With r2SCAN+U, we obtain for Li4Ni3Ti5O16 (space group P2/m) a magnetic moment of 0.00 Bohr magnetons per atom.
With r2SCAN+rVV10, we obtain for BeSnP2 (space group I-42d) a magnetic moment of 0.00 Bohr magnetons per atom.
Calculations on CsCl-type AlLi with DFT (r2SCAN) yield a magnetic moment of 0.00 Bohr magnetons per atom.
Calculations on Ba3ZnTa2O9 (space group P-3m1) with r2SCAN+rVV10 yield a magnetic moment of 0.00 Bohr magnetons per atom.